Calculated properties

- BaSi (Cmcm), r2SCAN structure, axes c < a < b: r²SCAN + Boltzmann transport with a constant relaxation time (remark: this method missed its lab check on Hall coefficients for a constant mean free path; the mean Hall coefficient's sign depends on the scattering that is assumed; so anisotropic that a polycrystal's value can lie far from the mean) ordinary low-field Hall coefficient RH for B ∥ a at 295 K (negative for electrons) -39.0 ×10⁻¹⁰ m³/C, initial slope dρ_H/dB of the ordinary Hall resistivity for B ∥ b at 295 K (negative if electron-like) 116 ×10⁻¹⁰ m³/C, low-field ordinary Hall coefficient RH at 295 K for B ∥ c -14.4 ×10⁻¹⁰ m³/C, orientationally averaged weak-field ordinary Hall coefficient at 295 K 20.8 ×10⁻¹⁰ m³/C